Simulation summary

Pca2₁ HfO2 with 12.5% Lu on cation sites, compensated by vacancies on 3.12% of O sites, fully relaxed Hf28Lu4O62 supercell, one special quasi-random structure / HSE (remark: not checked against measurements) / orientationally averaged ε∞: 4.29
Bi_W in free-standing monolayer 2H-WSe2 / rev-vdW-DF2 (remark: a lower bound, as the guest's own compounds aren't counted; not checked against measurements) / uncharged-defect formation energy (W-rich, μ_Bi from solid Bi): 4.81 eV / uncharged-defect formation energy (Se-rich, μ_Bi from solid Bi): 3.33 eV